Computed values

Ga<sub>4</sub>CO<sub>4</sub> [No. 36], on the lattice of Al4CO4
functional: r2SCAN
electron effective mass: 0.32 m_0

Fr<sub>2</sub>CuBr<sub>5</sub> [No. 123]
functional: r²SCAN+SOC
D(E) averaged from about 0.2 eV below to about 0.2 eV above E<sub>F</sub>: 0.586 states/eV per atom